Simulation summary

Crystal; Space group; Theory; Result
KO6U2; I4/mmm, tetragonal; r2SCAN+U; calculated least direct gap 1.55 eV
marcasite-type RuP2; Pnnm; DFT-PBE; formation energy -0.6 eV per atom
NiP2Rb2; Cmcm, orthorhombic; DFT (r2SCAN); formation energy -0.3 eV per atom
BNaO5Te; C2, monoclinic; DFT (r2SCAN); formation energy -1.7 eV per atom